First-principles data

crystal  space group  case  theory  remark  formation energy per atom [eV atom⁻¹]
monoclinic ordered Ta0.5Nb0.5C  P2/m  atomic ordering with P2/m symmetry  PET-MAD-S 1.6 (machine-learned potential)  -  -0.72
Cr5Al  C2/m  -  RPA@r2SCAN  -  -0.03
trigonal Hf3NbSe7Te  P3m1  -  r2SCAN+rVV10  -  -1.34
monoclinic niobium tin platinum sulfide NbSnPt2S8  P2/m  -  DFT (LDA)  doubtful: it relaxed to a cell whose proportions differ from the given one's by over 8%  -0.74
C8O4Te2  Pnnm  -  rVV10  -  -0.05
trigonal gold germanide AuGe4  P3121  -  DFT (LDA)  doubtful: it includes the strain energy of another functional's geometry  0.17
rhombohedral SrGeH6  R-3m  -  DFT (LDA)  doubtful: it includes the strain energy of another functional's geometry  -0.17
Pd2Au2In3Sn  Pmm2  -  PET-OMat-S (machine-learned potential)  -  -0.34
HgV2O6  Amm2  -  DFT-HSE06  -  -1.89
orthorhombic ordered Mg0.6Hg0.4S0.8Te0.2  Imm2  -  DFT-PBEsol  -  -0.83
trigonal In2Al4P3As3  P3m1  -  PET-OMAD-S (machine-learned potential)  -  -0.38
monoclinic strontium lithium selenide SrLi2Se2  C2/c  -  DFT-HSE06  doubtful: it includes the strain energy of another functional's geometry  -1.63
tetragonal HfZrTiSiSe8  I-4  -  DFT-PBEsol  -  -0.87
tetragonal potassium gallium hydride K2GaH5  P4/mmm  -  RPA@r2SCAN  -  -0.14
cubic VNi intermetallic  Pm-3m  -  r2SCAN+rVV10  -  -0.05
tetragonal NiCo3 intermetallic  P4/nmm  -  MS2  doubtful: it includes the strain energy of another functional's geometry  -0.09